First-principles data

| Formula | System | Functional | Remark | H interstitial migration barrier along [-101] [eV] | H interstitial migration barrier along [1-21] [eV] |
|---|---|---|---|---|---|
| H diffusion along the coincidence interface of Cu(111) with N-terminated wurtzite AlN(000-1) | near-coincidence 13:9 cell, rotated through 13.9°, AlN layer under -2.2% and -2.2% in-plane strain | RPBE | the same calculation in r2SCAN missed its lab check; an idealized interface; some host atoms leave their sites in the lowest form; the cell's two interfaces act on each other across the thin layer | 0.98 | 0.98 |